First-principles data

Calculations on Ba₃Ga₁₀GeO₂₀ [No. 12] with r2SCAN shifted to the HSE06 gap yield a refractive index at 589 nm (at 15° from a) of 1.81, a refractive index at 589 nm (along b) of 1.82 and a refractive index at 589 nm (at 33° from c) of 1.83.